compound	case	method	d(Co–NH3) [Å]	d_min(Co–OH2) [Å]	max. cobalt–water bond length r(Co–O_w) [Å]
Co(NH₃)(H₂O)₅²⁺ (aq)	octahedral, quartet	B3LYP-D4/C-PCM with no outer waters	2.113	2.131	2.149